Computed values

## MgZnPbMnO6 (space group R3)
PBEsol+U results
remark: doubtful
reciprocal of the direction-averaged inverse hole effective mass: 2.476 m_e

## Ruddlesden-Popper barium orthostannate, Si on the O site (Si_O) (next to 1 Sn), 1 out of 20
DFT-PBEsol results
remark: doubtful
calculated largest energy gap near the Fermi level: 0.888 eV